amorphous InGaZnO4 with one O atom replaced by N, O site originally coordinated by Ga (1.83 Å) and three In (2.11, 2.18 and 2.27 Å)
functional: DD-PBE0
remark: a learned potential made the glass; not checked against measurements, and a related check on crystals missed; a single hole may be bound too weakly; one site in one model
transition level below conduction band (+1/0): 1.03 eV
transition level below conduction band (0/-1): 1.63 eV
transition level above valence band (+1/0): 2.40 eV
transition level above valence band (0/-1): 1.81 eV